DFT results

Within PET-MAD-S 1.6 (machine-learned potential), SnCdRbKCl6 [R3] is found to have an energy of formation of -1.67 eV/atom.